Compound & Symmetry & Case & Theory & Polycrystalline Poisson's ratio ν (Hill average) & Polycrystalline longitudinal elastic wave velocity v_l [km/s] & Isotropic aggregate V_S [km/s] & Θ_D (elastic) [K] \\
\hline
Sr3GeO5 & P-43m & - & DFT (PBEsol) & 0.333 & 5.358 & 2.679 & 352.2 \\
Nb3Cu & Pm-3n & on the lattice of Nb3Au & r2SCAN meta-GGA & 0.316 & 5.096 & 2.642 & 337.5 \\
Ba4AsSe3 & Pm-3m, no. 221 & - & DFT (PBEsol) & 0.289 & 3.563 & 1.940 & 196.6 \\
cubic NaTaO3 & Pm-3m & - & DFT-LDA & 0.270 & 7.392 & 4.147 & 598.7 \\
ZrIr7 & Fm-3m, no. 225 & - & DFT (PBEsol) & 0.255 & 5.464 & 3.132 & 423.6 \\
Ba4Pd & Pm-3m & on the lattice of Ba4Ni & DFT-LDA & 0.345 & 2.911 & 1.415 & 137.8 \\
cesium sodium scandium chloride double perovskite & - & same cell size and shape as Cs2NaTbCl6 & DFT (PBEsol) & 0.238 & 2.949 & 1.730 & 182.9 \\
double perovskite LiBa2O6I & - & - & BEEF-vdW & 0.270 & 4.736 & 2.659 & 363.5 \\
In3GaN4 & Pm-3m & - & r2SCAN meta-GGA & 0.255 & 6.485 & 3.721 & 537.6 \\
KHgBr3 & Pm-3m, no. 221 & - & vdW-DF3-opt2 & 0.368 & 2.881 & 1.315 & 136.2 \\
V3PdN & Pm-3m, no. 221 & - & HSE06 hybrid DFT & 0.407 & 6.527 & 2.583 & 383.2 \\
MgSn3N4 & Pm-3m & - & HSE06 hybrid DFT & 0.269 & 6.467 & 3.638 & 517.5 \\